At the r²SCAN level, a neutral Sr vacancy in Sr3OTe2 in C2/c (Sr-rich) shows an E_f of 6.40 eV. According to r²SCAN, a neutral N vacancy in Hf2ZrN4 in C2/m (N-rich conditions) has an E_f of 3.03 eV. At the r²SCAN level, a neutral O vacancy in KDyO2 in R-3m (O-rich conditions) shows an E_f of 7.19 eV. According to r2SCAN+rVV10, a neutral Ga vacancy in Ba2Ga3Ge in P-6m2 (Ga-rich) has an E_f of 0.75 eV.